| formula | system | method | remark | result |
|---|---|---|---|---|
| a-SiO2 surface at a coverage of 4.1 OH/nm² | band of the umbrella of CH3 bonded to Si (mixed with the rock of CH3 bonded to N; 2 modes per cell) at the reacting site before the step O-H* + O-SiMe2(NMe2)* → (O)2SiMe2* + HNMe2 (earlier: SiMe2(NMe2)2 binds at O-H and loses NMe2 as HNMe2), lateral cell size 1.5 nm² | DFT (PBEsol) | such values missed their lab check in r2SCAN+rVV10; one small patch, and a learned potential made the glass | intensity-weighted average harmonic wavenumber 1225 cm-1 |
| elemental silicon | C_Si-Zn_Si, charge -1, Cs but nearly C3v symmetry, local vibrational mode: the highest of 3 | DFT (r2SCAN) | - | harmonic vibrational frequency 670 cm-1; harmonic vibrational frequency (64-site supercell, single k-point) 639 cm-1; harmonic frequency with ¹³C substituted for ¹²C at the defect C atom 648 cm-1; ω_harm (²⁸Si → ³⁰Si at one Si 1.94 Å from defect C) 667 cm-1 |